DFT results

## FeCoPtNi [Pmmm, #47]
PBEsol results
longest distance from Fe to its first shell of neighbours: 2.578 Å